Calculated properties

1. Ba6ZnSnO2 (space group Amm2, #38), (011)-oriented surface: r2SCAN meta-GGA (remark: on the first side of (011), N next to Ba, H to Ba and O) kinetic barrier to dissociation of surface-bound NH3 with the r2SCAN meta-GGA 0.40 eV, NH3 dissociation TS energy (r2SCAN) -0.25 eV
2. Ca4GeSi (space group Pmc21), (010) surface: r2SCAN meta-GGA (remark: on (010), N next to Ca, H to Ca and Si) kinetic barrier to dissociation of surface-bound NH3 with the r2SCAN meta-GGA 0.61 eV, NH3 dissociation TS energy (r2SCAN) -0.18 eV
3. Fe4AlSi3 (space group R3), (10-11) surface: r2SCAN meta-GGA (remark: on the FeAl side of (10−11), N next to Al and Fe, H to Fe) kinetic barrier to dissociation of surface-bound NH3 with the r2SCAN meta-GGA 0.81 eV, NH3 dissociation TS energy (r2SCAN) -0.09 eV
4. K2Ba9Sn3O4 (space group Cmmm, #65), (010)-oriented surface: r2SCAN meta-GGA (remark: on (010), N next to Ba, H to Ba, K and O) kinetic barrier to dissociation of surface-bound NH3 with the r2SCAN meta-GGA 0.10 eV, NH3 dissociation TS energy (r2SCAN) -0.57 eV
5. SrCa3Zr16C12N8 (space group R-3m), (0001) surface: r2SCAN meta-GGA (remark: on (0001), N next to Sr, H to N and Sr) kinetic barrier to dissociation of surface-bound NH3 with the r2SCAN meta-GGA 0.16 eV, NH3 dissociation TS energy (r2SCAN) -0.77 eV
6. Ce2HfN3 (space group P-3m1, #164), (10-12)-oriented surface: r2SCAN meta-GGA (remark: on (10−12), N next to Hf, H to Ce, Hf and N) kinetic barrier to dissociation of surface-bound NH3 with the r2SCAN meta-GGA 0.50 eV, NH3 dissociation TS energy (r2SCAN) -0.18 eV
7. PrNi (space group Cmcm), (010) surface: r2SCAN meta-GGA (remark: on (010), nearest to Ni and Pr) kinetic barrier to dissociation of surface-bound NH3 with the r2SCAN meta-GGA 0.65 eV, energy of dissociatively adsorbed NH3 with adjacent fragments, using the r²SCAN functional -1.77 eV, NH3 dissociation TS energy (r2SCAN) -0.01 eV
8. UZr3C4 (space group Cmmm, #65), (021)-oriented surface: r2SCAN meta-GGA (remark: on (021), N next to U, H to C and U) kinetic barrier to dissociation of surface-bound NH3 with the r2SCAN meta-GGA 0.65 eV, NH3 dissociation TS energy (r2SCAN) -0.16 eV